First-principles data

formula  symmetry  method  result
tetragonal MgHg2Zn2S5  I-4m2  r2SCAN  conduction-band effective mass 0.16 m₀
Mg6NiPtPd4  I4/mmm  PBEsol  incompressibility 110 GPa
orthorhombic Ba2Cu3P  Pmm2  PBEsol  incompressibility 54 GPa
monoclinic Zr6In3C2As  Cm  HSE06  atomic volume 19.7 Å3/atom